Q: What does r2SCAN on r2SCAN+rVV10 geometries give for one N2 molecule in amorphous sp²-BN (at one cell's bottleneck, in a ring of 5 B and 5 N atoms, centred 1.93 Å from the nearest atom of the undisturbed glass, closest contact N to B 1.95 Å) (remark: not checked against measurements; the glass is a bond-switching model; for the intact gas, which may also react with the glass)?
A: The activation energy of permeability (peak of the lowest-barrier path across the glass, gas-phase reference) is 5.84 eV and the diffusion activation energy ED (maximum along the most favourable pathway through the glass, measured from the most stable site) is 5.95 eV.

Task: estimate the CCSD(T)//ωB97X-D3(BJ) result for the gas-phase dissociative electron attachment e⁻ + Si(nPr)F3 → Si(nPr)F2⁻ + F (remark: not checked against measurements).
Answer: thermochemical threshold Eth(0 K) 5.44 eV

Q: What does r2SCAN give for Cl at the Σ11 (113)[1-10] symmetric tilt grain boundary of fcc Cu (solute coverage of one atom per 0.85 nm²) (remark: this method missed its lab check)?
A: The segregation energy at the preferred site with respect to the substitutional position in bulk Cu (negative = exothermic) is -0.51 eV.

Q: What does r2SCAN+rVV10 give for initially bare Pt(111), after adsorbing 11.2 O per nm² (0.80 nm² cell) (remark: a rebuilt layer, which a real surface needn't reach; r2SCAN+rVV10's magnetism here may be an artefact)?
A: The mean net atomic charge (Bader) before modification, surface Pt that gains 2 added O neighbours is -0.05 e, the mean Bader charge of surface Pt bonded to 2 added O, after modification is 0.54 e, the initial mean bond distance to back-bonded Pt neighbours, intact bonds, for surface Pt that takes up 2 added O is 2.783 Å and the avg. Pt-Pt back bond length, modified surface, intact bonds, surface Pt with 2 added O is 2.860 Å.

Task: estimate the RPBE + a Boltzmann size-effect model result for Heusler Cu2ZrAl (space group Fm-3m) (orientation-averaged, single crystal, diffuse surface scattering (p = 0)) (remark: not checked against measurements; its bulk resistivity comes from a calculation that missed its lab check).
Answer: electrical resistivity as a 5 nm thin film at 295 K 30.0 μΩ-cm, electrical resistivity as a 10 nm thin film at 295 K 23.7 μΩ-cm, electrical resistivity as a 20 nm thin film at 295 K 20.5 μΩ-cm and electrical resistivity as a 50 nm thin film at 295 K 18.7 μΩ-cm

Q: What does ωB97M-V//PBE0-D3(BJ) give for the gas-phase reaction Hf(N(CH3)2)3Cp → Hf(N(CH3)2)2Cp + N(CH3)2 (remark: not checked against measurements)?
A: The enthalpy change for the reaction at 298 K is 376.3 kJ/mol.

Q: What does r2SCAN give for a Zn atom (bonded to 4 O; 2.59 Å from the defect) at interstitial H (charge +1; as a hydroxyl; nearest metals In at 2.5 Å, Zn at 2.6 Å, Zn at 2.8 Å, Ga at 2.9 Å and Zn at 3.2 Å) in amorphous InGaZnO4 of low density (5.53 g/cm³) (remark: such values missed their lab check; a learned potential made the glass)?
A: The QCC C_Q for Zn-67 is 25.6 MHz and the electric-field-gradient (EFG) asymmetry η is 0.80.

Task: estimate the r2SCAN result for C (space group Fd-3m) ([11-2] shear on (111) at fixed hydrostatic p = 8 GPa, other σij relaxed, σ and ε taken with respect to the unsheared state at p).
Answer: strain enthalpy at 34.1% shear strain 782.7 meV atom⁻¹

Task: estimate the r2SCAN result for interstitial Rh in wurtzite GaN (space group P63mc) (net spin 0 μB at charge +3 and 1 μB at charge +2) (remark: from an extrapolated curve; such barriers missed their lab check, and real ones can be far lower).
Answer: classical electron capture barrier at charge +3 from the configuration coordinate diagram 0.60 eV

Task: estimate the B2GP-PLYP-D3(BJ)//ωB97X-D3(BJ) result for the gas-phase dissociation ZrCpMe3 → ZrCpMe2 + CH3 (remark: not checked against measurements).
Answer: bond dissociation energy at 0 K 3.07 eV

Q: What does ωB97X-D3(BJ) give for gaseous HfFCl3⁻ (doublet, anion of: trichlorofluorohafnium)?
A: The largest Cl–Hf–F bond angle is 144 degrees.

Q: What does rev-vdW-DF2//r2SCAN+rVV10 give for the reaction Ga(OiPr)* + F* + iPrOH(g) → Ga(OiPr)2* + HF(g) at a top Ga atom (originally bonded to 3 F and 2 O) on fluorine-passivated β-Ga2O3(010) with 11.6 fluorine atoms per nm² (1.37 nm² supercell) (remark: not checked against measurements; a state may be metastable; the surface is metastable, as it has a lower form)?
A: The ΔE of ligand uptake is -0.04 eV.

Task: estimate the CCSD(T) with measured sublimation enthalpies result for the reaction Ir(Me-amd)(CO)2(g) → Ir(s) + CH3CHNCH3(g) + HCN(g) + 2 CO(g) + 1/2 H2(g) (Me-amd: N,N'-dimethylacetamidinate).
Answer: ΔH_298K for the reaction 2.18 eV

Q: What does RPBE give for the (32-51) twin grain boundary in WC-structure TaN (remark: not checked against measurements)?
A: The work of separation is 2.84 J m-2.

Task: estimate the DD-PBE0 result for an O vacancy in amorphous In-Ga-Zn oxide (In:Ga:Zn = 1:3:2) (168-atom sample no. 3, Fermi level at the conduction band minimum, against ½O2) (remark: a learned potential made the glass; not checked against measurements; the highest saddle's energy is only estimated).
Answer: ΔEf(min) + ΔEm(long-range) for charge state +2 5.24 eV

Task: estimate the PBE0-D3(BJ)//ωB97X-D3(BJ) result for the gas-phase dissociative ionization e⁻ + NiCl2(py) → NiCl2⁺ + pyridine + 2 e⁻ (py: pyridine) (remark: not checked against measurements; a ground state's spin is unsure).
Answer: thermochemical threshold Eth(0 K) 12.65 eV

Task: estimate the r2SCAN result for the (32-52) twinning boundary in the WC-type phase of MoP (remark: not checked against measurements).
Answer: grain boundary formation energy 1.687 J m-2 and excess volume per unit area 0.23 Å

Task: estimate the optB88-vdW//r2SCAN+rVV10 result for the reaction [C2H3O2]* + Zr(NMe2)4 → NMe2* + [C2H3O2]Zr(NMe2)3* (Zr(NMe2)4 = tetrakis(dimethylamido)zirconium) at a full inhibitor layer of acetic acid (bound by AcOH → C2H3O2* + ½ H2; 5.6 per nm²) on bare TiN(100) surface (surface cell area 1.78 nm²) (remark: not checked against measurements).
Answer: ΔE_rxn (separated reactants → adsorbed products) 0.29 eV

Q: What does one-shot HSE06 on r2SCAN+rVV10 orbitals and geometries give for a freestanding HfO2 membrane with (-111) faces and 5 cation layers, derived from the monoclinic P21/c polymorph (surface loading of 2 H2O for every 44 Å² of each face) (remark: not checked against measurements; sensitive to the arrangement of H; the k-mesh can miss a band edge)?
A: The two-surface average ionization energy (IE) is 7.26 eV, the electron affinity averaged over both surfaces is 1.42 eV and the calculated energy band gap (counting any surface states) is 5.84 eV.

Task: estimate the PBEsol + Boltzmann transport with electron-phonon scattering result for SrBi3 (space group Pm-3m) (remark: the same calculation in r2SCAN missed its lab check; without dispersion, so weakly bound layers or chains may lie too far apart).
Answer: ρph(295 K) 21.4 μΩ-cm and phonon-limited electron mean free path at 295 K, calculated as ρλ divided by the phonon-limited resistivity 5.92 nm

Task: estimate the scalar-relativistic Hartree-Fock result for the isolated neutral Ar–Ba diatomic system (lowest electronic state found, head-on collision, vs. center-of-mass energy) (remark: not checked against measurements).
Answer: classical turning point at 1000 eV 0.602 Å and classical turning point at 3000 eV 0.4095 Å

Task: estimate the r2SCAN+rVV10 result for pseudomorphic Au on Rh(100).
Answer: ε = (a∥ − a0)/a0, with a0 from the film's own fcc (100) -7.6 %

Task: estimate the HISS result for O interstitial in amorphous In-Zn-O (In:Zn = 2:1) (at a site where it rests at charge 0 as a peroxide ion, with O bonded to Zn at 1.96 Å, In at 2.20 Å, In at 2.56 Å, and O bonded to Zn at 2.03 Å, In at 2.23 Å) (remark: a learned potential made the glass; not checked against measurements, and a related check on crystals missed; a single hole may be bound too weakly; one site in one model).
Answer: effective U parameter (correlation energy) -0.34 eV

Task: estimate the a collision-limit estimate on ωB97M-V//PBE0-D3(BJ) result for the gas-phase reaction InMe3(NH3) → InMe3 + NH3 (remark: not checked against measurements).
Answer: log₁₀ of the upper-bound high-pressure-limit rate coefficient in s⁻¹ at 200 °C 10.1, log₁₀ of the upper-bound high-pressure-limit rate coefficient in s⁻¹ at 300 °C 11.3 and log₁₀ of the upper-bound high-pressure-limit rate coefficient in s⁻¹ at 400 °C 12.1